DFT results

1. trigonal Rb4MnSeCl4 [P3m1]: r²SCAN+rVV10 largest atomic moment 4.31 μB, magnetisation 0.00 T, lead of parallel spins over the best other order -67 meV per magnetic atom
2. Ba2NiRhO6 [R-3m]: r²SCAN+U largest atomic moment 1.62 μB, magnetisation 0.17 T, lead of parallel spins over the best other order -17 meV per magnetic atom
3. trigonal NaGdF4 [P3]: r²SCAN+rVV10 largest atomic moment 6.89 μB, magnetisation 0.37 T, lead of parallel spins over the best other order 0.0 meV per magnetic atom
4. orthorhombic FeCoP [Pnma]: DFT (PBE) largest atomic moment 1.73 μB, magnetisation 0.73 T, size of the spin polarisation at Fermi level 10 %, lead of parallel spins over the best other order 101 meV per magnetic atom
5. NaPbTiRuO6 [Cm]: r²SCAN+rVV10 largest atomic moment 1.39 μB, magnetisation 0.00 T, lead of parallel spins over the best other order -116.1 meV per magnetic atom
6. cubic TiCo7 [Fm-3m]: DFT (r2SCAN) largest atomic moment 2.05 μB, magnetisation 1.36 T, size of the spin polarisation at Fermi level 71 %, lead of parallel spins over the best other order 123 meV per magnetic atom
7. rhombohedral LaMnO3: r²SCAN+U largest atomic moment 3.72 μB, magnetisation 0.77 T, size of the spin polarisation at Fermi level 100 %, lead of parallel spins over the best other order 52 meV per magnetic atom; vs experiment: LaMnO3 (Pnma): ordered moment 3.7 μB (for Mn)
8. trigonal Mn2BiSb [P-3m1]: r²SCAN+rVV10 largest atomic moment 4.01 μB, magnetisation 0.98 T, size of the spin polarisation at Fermi level 8 %, lead of parallel spins over the best other order 36 meV per magnetic atom